First-principles data

Within transition-state theory on HSE06-D3(BJ)//r2SCAN+rVV10, the reaction Ru(CO)3(dmbd·H)* + H2 → Ru(CO)2(dmbd·H)(H2)* + CO on methylated amorphous SiO2 (a model of SiOCH), with 2.8 Si-CH3 and 1.4 OH per nm², carrying the product of O-H* + Ru(dmbd)(CO)3 → O-Ru(CO)3(dmbd·H)* (1.45 nm² cell, gas at 10 Pa) (remark: not checked against measurements; one patch of a glass that a learned potential made; the ligand could probably leave far faster unaided; the saddle may be that of another motion; the slab may have a lower form; with estimated vibrations) is found to have a log10 of the rate constant of the reaction from the adsorbed state in s⁻¹ (250 °C) of -2.1. Within transition-state theory on rev-vdW-DF2//r2SCAN+rVV10, the reaction O-[C6H11]* + MoO2Cl2 → O-MoOCl2(O[C6H11])* at a full inhibitor layer of 3-hexyne (bound by hexyne + H* → C6H11*; 2.7 per nm²) on amorphous TiO₂ with 4.1×10¹⁴ OH/cm² (1.46 nm² cell, gas at 10 Pa) (remark: not checked against measurements; an unconfirmed saddle; one patch of a glass that a learned potential made; with estimated vibrations) is found to have a log10 of the rate constant of the reaction from the adsorbed state in s⁻¹ (400 °C) of 5.5. The reaction Hacac → acac* + H* (by O-H scission; Hacac = acetylacetone (enol)) on amorphous MoO₃ with an OH density of 4.1 nm⁻², as a model of native Mo oxide (1.46 nm² cell, gas at 10 Pa) was studied in transition-state theory on ωB97M-V//r2SCAN+rVV10 (remark: r2SCAN+rVV10 missed its lab check on sticking probabilities; a structure isn't fully relaxed; one patch of a glass that a learned potential made; with estimated vibrations), where its log10 of the rate constant of the reaction from the adsorbed state in s⁻¹ (250 °C) equals 8.8. Within transition-state theory on rev-vdW-DF2//r2SCAN+rVV10, the reaction Mo(NMe2)4 → Mo(NMe2)3* + NMe2* (Mo(NMe2)4 = tetrakis(dimethylamido)molybdenum) at a full inhibitor layer of butanethiol (bound by BuSH → C4H9* + S* + ½ H2; 2.7 per nm²), less one molecule per cell, on clean W(110) (1.48 nm² cell, gas at 10 Pa) (remark: not checked against measurements; from a constrained structure, not a true saddle; its electronic state is in doubt; the inhibitors move aside, over an unknown barrier; the top may be a constrained point on the way into the layer; with estimated vibrations) is found to have a log10 of the rate constant of the reaction from the adsorbed state in s⁻¹ (250 °C) of -3.9. Within transition-state theory on ωB97M-V//r2SCAN+rVV10, the reaction SiMe3(NMe2) → SiMe3* + NMe2* (SiMe3(NMe2) = (dimethylamino)trimethylsilane) on amorphous Al₂O₃ with 7.2×10¹⁴ OH/cm² (1.11 nm² cell, gas at 10 Pa) (remark: r2SCAN+rVV10 missed its lab check on sticking probabilities; one patch of a glass that a learned potential made; the slab has a lower form; with estimated vibrations) is found to have a log10 of the rate constant of the reaction from the adsorbed state in s⁻¹ (250 °C) of -0.5. Within transition-state theory on rev-vdW-DF2//r2SCAN+rVV10, the reaction RuCp2 → Ru(C5H5)* + C5H5* (RuCp2 = bis(cyclopentadienyl)ruthenium) on Ru(0001), with a quarter layer of O in hcp hollows (2×2) (1.01 nm² cell, gas at 10 Pa) (remark: this method missed its lab check on sticking probabilities; the saddle covers only part of the step; with estimated vibrations) is found to have a log10 of the rate constant of the reaction from the adsorbed state in s⁻¹ (250 °C) of 5.1. Within transition-state theory on rev-vdW-DF2//r2SCAN+rVV10, the reaction Ru(cymene)(chd) → C16H21Ru* + H* (by C-H scission; Ru(cymene)(chd) = (1,3-cyclohexadiene)(p-cymene)ruthenium) on amorphous WO3 with 4.1 OH per nm² (a model of tungsten's native oxide) (1.46 nm² cell, gas at 10 Pa) (remark: this method missed its lab check on sticking probabilities; a lower path may exist; an electron probably moves on adsorption; one patch of a glass that a learned potential made; the adsorbed molecule is an ion; with estimated vibrations) is found to have a log10 of the rate constant of the reaction from the adsorbed state in s⁻¹ (250 °C) of 0.5. The reaction Ru(tmm)(CO)3 → Ru(tmm)(CO)2* + CO* (Ru(tmm)(CO)3 = tricarbonyl(trimethylenemethane)ruthenium) at a full inhibitor layer of butanethiol (bound by BuSH → C4H9S* + ½ H2; 5.4 per nm²), less one molecule per cell, on clean Pt(111) (1.67 nm² cell, gas at 10 Pa) was studied in transition-state theory on optB88-vdW//r2SCAN+rVV10 (remark: not checked against measurements; a higher saddle may lie on the way; from a constrained structure, not a true saddle; with estimated vibrations), where its log10 of the rate constant of the reaction from the adsorbed state in s⁻¹ (250 °C) equals 5.5. The reaction O-H* + Hf(OtBu)4 → O-Hf(OtBu)3* + tBuOH (Hf(OtBu)4 = tetrakis(tert-butoxo)hafnium) at a full inhibitor layer of butylphosphonic acid (bound by BuPO3H2 + OH* → PC4H10O3* + H2O; 3.3 per nm²) on amorphous HfO₂ with 6.7×10¹⁴ OH/cm² (1.19 nm² cell, gas at 10 Pa) was studied in transition-state theory on ωB97M-V//r2SCAN+rVV10 (remark: not checked against measurements; crowded by its periodic images; from a constrained structure, not a true saddle; one patch of a glass that a learned potential made; other bonds change too; with estimated vibrations), where its log10 of the rate constant of the reaction from the adsorbed state in s⁻¹ (250 °C) equals -54.2. Within transition-state theory on rev-vdW-DF2//r2SCAN+rVV10, the reaction MoCl5 → MoCl5* (between the inhibitors) at a full inhibitor layer of butylphosphonic acid (bound by BuPO3H2 → PC4H10O3* + H*; 3.8 per nm²) on clean C54-TiSi₂(001) (1.57 nm² cell, gas at 10 Pa) (remark: not checked against measurements; each molecule is taken to wait as the bound ion; from a constrained structure, not a true saddle; the adsorbed precursor is ionized, so this holds only at about one per cell; the slab has a lower form; the top may be a constrained point on the way into the layer; with estimated vibrations) is found to have a log10 of the rate constant of the reaction from the adsorbed state in s⁻¹ (400 °C) of 9.4. The reaction Ru(dmbd)(CO)3 → RuC9H10O3* (in which its C bonds to the surface's N; Ru(dmbd)(CO)3 = tricarbonyl(2,3-dimethylbutadiene)ruthenium) on clean TiN(100) surface (1.16 nm² cell, gas at 10 Pa) was studied in transition-state theory on optB88-vdW//r2SCAN+rVV10 (remark: r2SCAN+rVV10 missed its lab check on sticking probabilities), where its log10 of the rate constant of the reaction from the adsorbed state in s⁻¹ (250 °C) equals 6.3. Within transition-state theory on rev-vdW-DF2//r2SCAN+rVV10, the reaction [C2H5S]* + Hf(NMe2)4 → NMe2* + [C2H5S]Hf(NMe2)3 (Hf(NMe2)4 = tetrakis(dimethylamido)hafnium) at a full inhibitor layer of ethanethiol (bound by EtSH → C2H5S* + ½ H2; 6.1 per nm²), less one molecule per cell, on clean Cu(111) (1.48 nm² cell, gas at 10 Pa) (remark: not checked against measurements; from a constrained structure, not a true saddle; with estimated vibrations) is found to have a log10 of the rate constant of the reaction from the adsorbed state in s⁻¹ (250 °C) of -11.2.